Simulation summary

optB88-vdW run on Mg2HgS3 in Fdd2 (remark: doubtful: it includes the strain energy of another functional's geometry) finished: formation enthalpy = -1.11 eV per atom
rVV10 run on monoclinic HfVS₂Se₂ in Cm, two-dimensional structure, 1 layer finished: formation enthalpy = -1.00 eV per atom
DFT (PBEsol) run on Te in Pm-3m, (001) surface, 13.0 Å film finished: specific surface energy = 0.23 J m-2
HSE06 hybrid DFT run on triclinic Rb₂InBiBr₅Cl in P1 finished: mixing energy relative to Rb₂InBiCl₆ and Rb₂InBiBr₆ in the R3 structure = 0.387 meV per atom
r²SCAN+D3(BJ)-ATM run on trigonal ordered ZnS₀.₁₂₅Se₀.₈₇₅ in P3m1, neutral zinc monovacancy (site 1 of 8), 48-atom cell (remark: doubtful: the moment doesn't fit the electron count, so bands are partly filled on this k-mesh) finished: total spin magnetic moment of the cell = 0.717 μB, highest spin magnetic moment among all atomic sites = 0.097 μB
r2SCAN meta-GGA run on L12 Fe₃Ga, substitutional indium impurity at the gallium site, 1 in 8 finished: N(E) within ~0.4 eV of E_F = 0.474 states/eV per atom, spin polarisation near the Fermi level = -44.28 %, total spin magnetic moment of the cell = 58.68 μB, highest spin magnetic moment among all atomic sites = 2.630 μB
r2SCAN meta-GGA run on YSc2In3Te6 in C2/m finished: formation enthalpy = -1.06 eV per atom
DFT (PBEsol) run on Ag2CuSbS4 in I-42m (remark: doubtful: the average over energy may be far from the value at the Fermi level itself, and can even change the other way) finished: N(E) within ~0.4 eV of E_F = 0.278 states/eV per atom
HISS run on monoclinic SrV₃O₈ (1 1 0) surface in C2/m, 4.7 Å film finished: highest spin magnetic moment among all atomic sites = 0.857 μB
HISS run on ZrSn2S5Se in Cm, sheet, 1 layer finished: CBM depth below vacuum = 5.41 eV
HSE06 hybrid DFT run on tetragonal ordered Ta₁.₅Nb₀.₅Mn (1 1 0) surface in P4/mmm, 8.7 Å film finished: N(E) within ~0.2 eV of E_F = 0.699 states/eV per atom
r2SCAN meta-GGA run on orthorhombic UTcC₂ (0 0 1) surface in Pnma, 16.4 Å film finished: vacuum work function = 4.70 eV
HSE06 hybrid DFT run on triclinic HfTi₂N₃ in P1̄, neutral nitrogen monovacancy (site 2 of 4), 24-atom cell finished: N(E) within ~0.4 eV of E_F = 0.313 states/eV per atom
DFT (PBEsol) run on monoclinic SnGe₄Si in Cm, neutral germanium-on-tin antisite defect (next to 2 Ge and 2 Si), 36-atom cell, from the pure elements finished: energy of formation = -0.12 eV
r²SCAN+D3(BJ)-ATM run on Ba4SiCl4 in C2/m, (110) surface, 13.2 Å film finished: CBM depth below vacuum = 1.88 eV
HSE06 hybrid DFT run on lanarkite-type Pb₂MoO₅, substitutional hydrogen impurity at the oxygen site (site 3 of 4), 1 in 20 finished: length of lattice vector a = 14.30 angstrom, lattice constant b = 5.891 angstrom, lattice parameter c = 7.531 angstrom, average distance from the impurity site to its closest neighbour = 1.737 angstrom, relative variation of the volume per atom = 0.856 %
DFT-LDA run on NiAl2 in C2/m finished: cell volume per atom = 12.7 A^3/atom
r²SCAN+rVV10+SOC run on orthorhombic ScIn₂N₃ (0 1 0) surface in Immm, 11.6 Å film finished: specific surface energy = 1.26 J m-2
HSE06 hybrid DFT run on Sr2Rh2GeSi in P4mm, Eu substituting for Sr (next to 4 Rh and 4 Si), 1 in 8 finished: N(E) within ~0.4 eV of E_F = 0.413 states/eV per atom, spin polarisation near the Fermi level = -2.80 %, total spin magnetic moment of the cell = 7.285 μB, highest spin magnetic moment among all atomic sites = 7.011 μB
DFT-LDA run on CsCl-type ScCo finished: calculated HOMO-LUMO gap = 0.000 eV
r²SCAN+rVV10 run on hexagonal BaAu₅ in P6/mmm (remark: doubtful: it includes the strain energy of another functional's geometry) finished: formation enthalpy = -0.34 eV per atom
r2SCAN meta-GGA run on Ta6CoC3S6 in C2/m, neutral C vacancy (site 1 of 2), 32-atom cell finished: average outward displacement of the defect's nearest neighbors = 0.064 angstrom, largest atomic shift in the host crystal = 0.089 angstrom
r²SCAN+D3(BJ)-ATM+SOC run on monoclinic Mg₄Pd₉AuP₄ in Cm, close pair finished: N(E) within ~0.4 eV of E_F = 0.237 states/eV per atom
r2SCAN meta-GGA run on hexagonal Hf₃Ti₂Pt₃ in P6₃/mcm, neutral boron interstitial, 32-atom cell finished: largest atomic shift in the host crystal = 0.042 angstrom
vdW-DF-cx run on orthorhombic LaAlO₃ in Imma (remark: doubtful: it includes the strain energy of another functional's geometry) finished: formation enthalpy = -3.69 eV per atom [measured: La2Al2O6 (R-3c): formation enthalpy = -3588 kJ/mol, or -3.7185 eV/atom (298 K)]
HSE12s run on Bi2Sb4Se3Te6 in Cm, sheet, 1 layer (remark: doubtful) finished: IP = 5.43 eV
SOGGA run on Ir4Co6NiPtAl4 in Fmmm finished: net spin moment = 0.60 μB per atom
PET-OMat-S (machine-learned potential) run on tetragonal Pb₄SnS₅ in I4/m finished: formation enthalpy = -0.53 eV per atom
optB88-vdW run on VCoPtPd in I-4m2, neutral Pt-on-Pd antisite, 32-atom cell, from the pure elements (remark: doubtful: it includes the strain energy of another functional's geometry) finished: energy of formation = -0.40 eV
r2SCAN meta-GGA run on hexagonal Y₅Sb₃ in P6₃/mcm, substitutional lanthanum impurity at the yttrium site (15-fold site), 1 in 20 finished: length of lattice vector a = 9.001 angstrom, lattice parameter c = 6.359 angstrom, mean dopant–neighbour distance over the 15 closest atoms = 3.675 angstrom, relative variation of the volume per atom = 0.972 %
HSE06 hybrid DFT run on trigonal Ba₃Hf₂InO₉ in P3̄m1, substitutional calcium impurity at the barium site (site 1 of 2), 1 in 6 finished: N(E) within ~0.4 eV of E_F = 0.654 states/eV per atom
DFT-LDA run on orthorhombic ordered Hf₀.₅Ti₀.₅GeO₄ in Pmmm, substitutional sulfur impurity at the oxygen site (next to 1 Ge and 2 Ti), 12.5% S finished: calculated HOMO-LUMO gap = 0.000 eV